- B3-type AlN with La at 8.33% cation-site occupancy, stress-free, one quasi-random Al44La4N48 cell: GGA-PBEsol (remark: not checked against measurements) lattice parameter a 4.469 Å
- rutile TiO2 with 1 Sn for Ti in 16 formula units, stress-free, space group Fmmm, the ideal rutile cell's axes a ≤ b: LDA (remark: not checked against measurements) lattice parameter a 4.565 Å, length of lattice vector b 4.565 Å, unit-cell edge length c 2.936 Å, volume per formula unit 30.59 Å^3, maximum deviation of the cell angles from 90° 0.1 deg
- anatase cell of 8 TiO2 units in which aluminum replaces 2 of the titanium atoms and 1 oxygen atom is missing, one quasi-random cell, stress-free, space group P-1, the ideal anatase cell's axes a ≤ b: LDA (remark: not checked against measurements; the anatase cell is partly reconstructed; its symmetry isn't settled) lattice parameter a 3.392 Å, length of lattice vector b 3.577 Å, unit-cell edge length c 10.213 Å, volume per formula unit 30.11 Å^3, maximum deviation of the cell angles from 90° 13.0 deg
- polar Pca2₁ phase of HfO2 with 3.12 cat.% Mg and compensating vacancies on 1.56% of O sites, (111) film at +2% biaxial strain, one quasi-random Hf31MgO63 cell: r²SCAN (remark: not checked against measurements) lattice parameter a 5.295 Å, unit-cell dimension along the b axis 5.072 Å, cell parameter c 5.098 Å
- Ruddlesden-Popper-type Sr2TiO4 with calcium substituting for 1 of the strontium atoms in 4 formula units, stress-free, space group Cm, the ideal Ruddlesden-Popper cell's axes a ≤ b: r2SCAN+rVV10 (remark: not checked against measurements) lattice parameter a 3.869 Å, length of lattice vector b 3.871 Å, unit-cell edge length c 12.466 Å, volume per formula unit 93.37 Å^3, mean angle subtended at a shared anion by adjacent octahedral cations 178.5 deg, maximum deviation of the cell angles from 90° 0.1 deg
- MgAlSi (space group Pnma), axes b < a < c: r²SCAN lattice parameter a 6.564 Å, length of lattice vector b 3.999 Å, cell parameter along the c axis 8.012 Å
- wurtzite GaN with Lu on 8.33% of the cation sites, (0001) film at 0% biaxial strain, one quasi-random Ga44Lu4N48 cell: GGA-PBEsol (remark: not checked against measurements) lattice parameter a 3.226 Å, cell parameter c 5.215 Å
- polar orthorhombic (Pca21) HfO2 with Sn on 6.25% of the cation sites, (001) film at +2% biaxial strain, one quasi-random Hf30Sn2O64 cell: r2SCAN+rVV10 (remark: not checked against measurements) lattice parameter a 5.340 Å, unit-cell dimension along the b axis 5.116 Å, cell parameter c 4.997 Å
- Ca+Hf co-substituted AlN in the zinc blende structure (cation site fractions: Ca 8.33%, Hf 8.33%), stress-free, one quasi-random Al40Ca4Hf4N48 cell: r²SCAN (remark: not checked against measurements) lattice parameter a 4.486 Å
- 8-formula-unit perovskite SrTiO3 cell containing 1 Ca in place of Ti and 1 vacant O site, lowest arrangement found, stress-free, space group P1, pseudocubic axes a ≤ b ≤ c: LDA (remark: not checked against measurements) lattice parameter a 3.872 Å, length of lattice vector b 3.897 Å, unit-cell edge length c 3.906 Å, volume per formula unit 58.94 Å^3, mean angle subtended at a shared anion by adjacent octahedral cations 166.7 deg, maximum deviation of the cell angles from 90° 0.5 deg
- TiO2:Ge (rutile, 1 Ge_Ti in 8 f.u.), stress-free, space group C2/m, the ideal rutile cell's axes a ≤ b: LDA (remark: not checked against measurements) lattice parameter a 4.533 Å, length of lattice vector b 4.533 Å, unit-cell edge length c 2.916 Å, volume per formula unit 29.95 Å^3, maximum deviation of the cell angles from 90° 0.1 deg
- LuPdAl (space group P-62m): RPBE (remark: the lattice has imaginary phonons at 295 K in one or more functionals) lattice parameter a 7.1787 Å, cell parameter along the c axis 3.9987 Å
- polar Pca2₁ phase of HfO2 with 6.25 cat.% La and compensating vacancies on 1.56% of O sites, (111) film at -2% biaxial strain, one quasi-random Hf30La2O63 cell: LDA (remark: not checked against measurements) lattice parameter a 5.164 Å, unit-cell dimension along the b axis 4.968 Å, cell parameter c 5.023 Å
- anatase TiO2 with 2 In for Ti and 1 O vacancy in 24 formula units, lowest arrangement found, stress-free, space group Pmm2, the ideal anatase cell's axes a ≤ b: LDA (remark: not checked against measurements) lattice parameter a 3.739 Å, length of lattice vector b 3.760 Å, unit-cell edge length c 9.698 Å, volume per formula unit 34.08 Å^3
- anatase TiO2 co-doped with 1 Y on Ti and 1 Cl on O sites per 8 formula units, lowest arrangement found, stress-free, space group P1, the ideal anatase cell's axes a ≤ b: LDA (remark: not checked against measurements; functionals give different space groups) lattice parameter a 3.783 Å, length of lattice vector b 3.822 Å, unit-cell edge length c 9.901 Å, volume per formula unit 35.74 Å^3, maximum deviation of the cell angles from 90° 3.0 deg
- polar orthorhombic Hf0.5Zr0.5O2 (space group Pca2_1) with 12.5% of the cations replaced by Nb and 6.25% of the anions replaced by N, stress-free, one quasi-random Hf14Zr14Nb4O60N4 cell: r2SCAN+rVV10 (remark: not checked against measurements) lattice parameter a 5.242 Å, unit-cell dimension along the b axis 5.018 Å, cell parameter c 5.056 Å
- polar Pca2₁ phase of Hf0.5Zr0.5O2 with 6.25 cat.% Lu and compensating vacancies on 1.56% of O sites, (111) film at -2% biaxial strain, one quasi-random Hf15Zr15Lu2O63 cell: GGA-PBEsol (remark: not checked against measurements) lattice parameter a 5.197 Å, unit-cell dimension along the b axis 5.011 Å, cell parameter c 5.059 Å
- the 180° domain wall on (10-10) in wurtzite Al0.750Mg0.167Ta0.083N, the zigzag inversion boundary IDB*, one random arrangement of 216 sites: r2SCAN+rVV10 a (single domain) 3.192 Å, c-axis lattice constant of the single-domain state 4.978 Å
- polar Pca2₁ phase of ZrO2 with 3.12 cat.% Ca and compensating vacancies on 1.56% of O sites, stress-free, one quasi-random Zr31CaO63 cell: LDA (remark: not checked against measurements) lattice parameter a 5.214 Å, unit-cell dimension along the b axis 5.020 Å, cell parameter c 5.051 Å
- wurtzite AlN with Zn on 8.33% of the cation sites and Hf on 8.33% of the cation sites, (0001) film at -2% biaxial strain, one quasi-random Al40Zn4Hf4N48 cell: r²SCAN (remark: not checked against measurements) lattice parameter a 3.102 Å, cell parameter c 5.084 Å
- vacancy-compensated Be-doped wurtzite GaN (Be on 12.5% of cation sites, vacancies on 4.17% of N sites), stress-free, one quasi-random Ga42Be6N46 cell: r²SCAN (remark: not checked against measurements) lattice parameter a 3.159 Å, cell parameter c 5.139 Å
- SmScO3 perovskite, stress-free, space group Pnma, pseudocubic axes a ≤ b ≤ c: GGA-PBEsol lattice parameter a 3.961 Å, length of lattice vector b 3.971 Å, unit-cell edge length c 3.971 Å, volume per formula unit 62.39 Å^3
- 180° wall between polar domains on the (11-20) plane of wurtzite Al0.875B0.125N, the armchair inversion boundary, one random arrangement of 240 sites: r2SCAN+rVV10 a (single domain) 3.040 Å, c-axis lattice constant of the single-domain state 4.874 Å
- wz-ZnO with Mg on 25% of all cation sites, ordered into alternate cation layers along c, stress-free, Zn36Mg12O48 cell: LDA (remark: not checked against measurements) lattice parameter a 3.203 Å, cell parameter c 5.120 Å